O3PbSn(1 0 0) [C2/m], 18.8 Å film | PET-OMAD-S (machine-learned potential) | surface energy σ: 0.4 J/m^2
S3Se2Zn5(1 0 0) [Imm2], 7.7 Å film | DFT-HSE06 (remark: doubtful: it includes the strain energy of another functional's geometry) | surface energy σ: 0.4 J/m^2
Au2Sn3(0001) [P63/mmc], 13.1 Å film | PET-MAD-S 1.6 (machine-learned potential) | surface energy σ: 0.6 J/m^2
Mg3Se4Sn(1 0 0) [I-42m], 15.4 Å film | MS0 (remark: doubtful: it includes the strain energy of another functional's geometry) | surface energy σ: 0.8 J/m^2
tetragonal GeP(1 1 0), 5.0 Å film | DFT-r2SCAN | surface energy σ: 0.5 J/m^2
Mg5SSe4(0 1 0) [Immm], 5.4 Å film | vdW-DF (remark: doubtful: it includes the strain energy of another functional's geometry) | surface energy σ: 0.3 J/m^2
Ta3WMo2 [P4/mmm], (110) surface, 9.0 Å film | DFT-PBEsol | surface energy σ: 3.0 J/m^2
Hf2N(10-10) [P-3m1], 11.1 Å film | DFT-HSE06 (remark: doubtful: it includes the strain energy of another functional's geometry) | surface energy σ: 2.8 J/m^2
AgCu5(1 1 0) [P4/mmm], 3.7 Å film | EAM (force field) | surface energy σ: 1.3 J/m^2
AlMo2N4W(11-20) [P3m1], 4.4 Å film | MACE-MPA-0 (machine-learned potential) | surface energy σ: 1.4 J/m^2
InSY3(1 0 0) [Cmcm], 7.8 Å film | DFT-PBEsol | surface energy σ: 1.2 J/m^2
Al2O3(0 1 0) [C2/c], 5.7 Å film | DFT-HSE06 | surface energy σ: 1.7 J/m^2 [experiment: Al2O3 (phase not stated): mean surface energy 0.9 J/m²]
NbP2(0 1 0) [C2/m], 9.7 Å film | vdW-DF3-opt2 (remark: doubtful: it includes the strain energy of another functional's geometry) | surface energy σ: 2.1 J/m^2
AgInPtSc(1 1 0) [F-43m], 11.6 Å film | PET-MAD-S 1.6 (machine-learned potential) | surface energy σ: 1.1 J/m^2
S4TeZn5(1 0 0) [I-4], 8.7 Å film | PBEsol+D3 (remark: doubtful: it includes the strain energy of another functional's geometry) | surface energy σ: 1.2 J/m^2
AgPdSc2(1 1 0) [P4/mmm], 7.0 Å film | DFT-PBEsol | surface energy σ: 1.3 J/m^2
Y3Pd2Sn3 [P-62m], (10-10) surface, 13.1 Å film | r2SCAN+SOC (remark: doubtful: it includes the strain energy of another functional's geometry) | surface energy σ: 1.3 J/m^2
FeNi4Al [C2/m], (100) surface, 3.8 Å film | DFT-r2SCAN (remark: doubtful: it includes the strain energy of another functional's geometry) | surface energy σ: 2.4 J/m^2
AsGa2Sb(0 0 1) [P21], 10.9 Å film | DFT-HSE06 (remark: doubtful: it includes the strain energy of another functional's geometry) | surface energy σ: 0.4 J/m^2
AsMo2S2(0 1 0) [P21/m], 9.5 Å film | DFT-PBEsol | surface energy σ: 1.4 J/m^2
PRuSrZn(1 0 1) [P4/nmm], 11.1 Å film | DFT-PBEsol | surface energy σ: 0.8 J/m^2
CoGeZr(0 0 1) [P4/nmm], 6.4 Å film | DFT-PBEsol | surface energy σ: 1.5 J/m^2
HfPd3(0001) [R-3m], 18.3 Å film | PET-MAD-S 1.6 (machine-learned potential) | surface energy σ: 1.8 J/m^2
AsInSeZn(11-20) [R3m], 8.3 Å film | HISS (remark: doubtful: it includes the strain energy of another functional's geometry) | surface energy σ: 0.5 J/m^2